Computed values

| Formula | Space group | System | Method | Result |
|---|---|---|---|---|
| AgCu3Au3In | P3m1 | 2 + 2 superlattice | PET-MAD-S 1.6 (machine-learned potential) | Voigt–Reuss–Hill shear modulus 21.02 GPa; Young's modulus (Voigt–Reuss–Hill average) 59.16 GPa; Hill-averaged Poisson ratio 0.407; longitudinal sound speed in the polycrystalline material 3.209 km s⁻¹; shear sound speed (polycrystalline) 1.272 km s⁻¹; θD^el 170.1 K |
| Ni6CuAu | P2/m | 1 + 1 superlattice | EAM (force field) | Voigt–Reuss–Hill shear modulus 60.82 GPa; Young's modulus (Voigt–Reuss–Hill average) 160.8 GPa; Hill-averaged Poisson ratio 0.322; longitudinal sound speed in the polycrystalline material 4.637 km s⁻¹; shear sound speed (polycrystalline) 2.376 km s⁻¹; θD^el 348.0 K |
| CrIrCo | No. 11 | - | MACE-MPA-0 (machine-learned potential) | Voigt–Reuss–Hill shear modulus 134.0 GPa; Young's modulus (Voigt–Reuss–Hill average) 340.8 GPa; highest zone-center phonon frequency of the computed cell 214.9 cm-1; Hill-averaged Poisson ratio 0.271; longitudinal sound speed in the polycrystalline material 5.538 km s⁻¹; shear sound speed (polycrystalline) 3.103 km s⁻¹ |
| Mo₂RuPtSi₂ | No. 26 | 1 + 1 superlattice | PET-MAD-S 1.6 (machine-learned potential) | Voigt–Reuss–Hill shear modulus 80.53 GPa; Young's modulus (Voigt–Reuss–Hill average) 216.2 GPa; highest zone-center phonon frequency of the computed cell 426.3 cm-1; Hill-averaged Poisson ratio 0.343; longitudinal sound speed in the polycrystalline material 5.613 km s⁻¹; shear sound speed (polycrystalline) 2.746 km s⁻¹ |
| TaMoCu₃Ni₃ | No. 156 | 2 + 2 superlattice | MACE-MPA-0 (machine-learned potential) | Voigt–Reuss–Hill shear modulus 61.19 GPa; Young's modulus (Voigt–Reuss–Hill average) 164.6 GPa; Hill-averaged Poisson ratio 0.345; longitudinal sound speed in the polycrystalline material 4.958 km s⁻¹; shear sound speed (polycrystalline) 2.412 km s⁻¹; θD^el 345.8 K |
| Ir₄SiGe | No. 14 | 2 + 2 superlattice | PET-OMat-S (machine-learned potential) | Voigt–Reuss–Hill shear modulus 94.12 GPa; Young's modulus (Voigt–Reuss–Hill average) 251.4 GPa; Hill-averaged Poisson ratio 0.336; longitudinal sound speed in the polycrystalline material 4.736 km s⁻¹; shear sound speed (polycrystalline) 2.356 km s⁻¹; θD^el 325.1 K |
| Nb₂IrPtSi₂ | No. 26 | 1 + 1 superlattice | PET-OMat-S (machine-learned potential) | Voigt–Reuss–Hill shear modulus 102.6 GPa; Young's modulus (Voigt–Reuss–Hill average) 267.7 GPa; highest zone-center phonon frequency of the computed cell 417.9 cm-1; Hill-averaged Poisson ratio 0.304; longitudinal sound speed in the polycrystalline material 5.644 km s⁻¹; shear sound speed (polycrystalline) 2.995 km s⁻¹ |
| Ti₂FeRh | No. 225 | - | MACE-MPA-0 (machine-learned potential) | Voigt–Reuss–Hill shear modulus 63.63 GPa; Young's modulus (Voigt–Reuss–Hill average) 170.1 GPa; elastic tensor component C11 259.6 GPa; elastic tensor component C12 129.9 GPa; elastic tensor component C44 62.85 GPa; highest zone-center phonon frequency of the computed cell 254.6 cm-1 |
| Sc₂Hf₄AsP | No. 38 | 1 + 1 superlattice | SevenNet-l3i5 (machine-learned potential) | Voigt–Reuss–Hill shear modulus 38.44 GPa; Young's modulus (Voigt–Reuss–Hill average) 103.6 GPa; highest zone-center phonon frequency of the computed cell 287.0 cm-1; Hill-averaged Poisson ratio 0.348; longitudinal sound speed in the polycrystalline material 4.199 km s⁻¹; shear sound speed (polycrystalline) 2.028 km s⁻¹ |
| Ti₄Cu₃Ni₃ | No. 65 | 1 + 1 superlattice | MACE-MPA-0 (machine-learned potential) | Voigt–Reuss–Hill shear modulus 29.11 GPa; Young's modulus (Voigt–Reuss–Hill average) 81.40 GPa; Hill-averaged Poisson ratio 0.398; longitudinal sound speed in the polycrystalline material 5.009 km s⁻¹; shear sound speed (polycrystalline) 2.058 km s⁻¹; θD^el 291.3 K |
| Ir₃PtCoNi | No. 6 | 1 + 1 superlattice | PET-OMat-S (machine-learned potential) | Voigt–Reuss–Hill shear modulus 100.8 GPa; Young's modulus (Voigt–Reuss–Hill average) 268.1 GPa; Hill-averaged Poisson ratio 0.330; longitudinal sound speed in the polycrystalline material 4.713 km s⁻¹; shear sound speed (polycrystalline) 2.373 km s⁻¹; θD^el 330.7 K |
| Ce₂IrPtSi₂ | No. 44 | 1 + 1 superlattice | PET-OMat-S (machine-learned potential) | Voigt–Reuss–Hill shear modulus 24.39 GPa; Young's modulus (Voigt–Reuss–Hill average) 68.51 GPa; highest zone-center phonon frequency of the computed cell 365.7 cm-1; Hill-averaged Poisson ratio 0.405; longitudinal sound speed in the polycrystalline material 3.973 km s⁻¹; shear sound speed (polycrystalline) 1.590 km s⁻¹ |